AlNTi (I-4m2) / DFT-PBEsol / density of states within about 0.2 eV of the Fermi energy: 0.669 states/eV per atom / second-order elastic constant C11: 192.0 GPa / second-order elastic constant C12: 191.9 GPa / second-order elastic constant C13: 129.2 GPa / second-order elastic constant C33: 248.0 GPa / second-order elastic constant C44: 17.12 GPa
AlB2-type B2Ti (P6/mmm) / BLYP / density of states within about 0.2 eV of the Fermi energy: 0.145 states/eV per atom